Computed values

We ran r²SCAN+rVV10 on PtTl in P6/mmm and found that its net moment is 0.00 μB per atom.

We ran DFT-PBE on Ta₂W₅Ru in Fmmm, orthorhombic and found that its net moment is 0.00 μB per atom.

We ran r²SCAN+rVV10 on K₃TaSe₄ in I4̄3m, cubic and found that its net moment is 0.00 μB per atom.

When Li2GeBr4 in Pnma is calculated with r²SCAN+rVV10, the net moment is 0.00 μB per atom.

We ran r²SCAN+rVV10 on KBCN in Ima2 and found that its net moment is 0.00 μB per atom.

We ran DFT (r2SCAN) on TlBiTi₂O₆ in R3m, rhombohedral and found that its net moment is 0.00 μB per atom.

We ran DFT (r2SCAN) on Li2Rh3Ge in R-3m (remark: the magnetic order is undecided) and found that its net moment is 0.00 μB per atom.

We ran DFT (r2SCAN) on H5O2F in P21212 and found that its net moment is 0.00 μB per atom.

When BC8 elemental silicon is calculated with DFT (r2SCAN), the net moment is 0.00 μB per atom.

We ran DFT (r2SCAN) on BaNi₂P₂ in I4/mmm, tetragonal and found that its net moment is 0.00 μB per atom.

When NaLuTi₂O₆ in R3, rhombohedral is calculated with hybrid DFT (HSE06), the net moment is 0.00 μB per atom.

When magnesium scandium selenide in Cmmm, orthorhombic is calculated with HSE06+D3, the net moment is 0.00 μB per atom.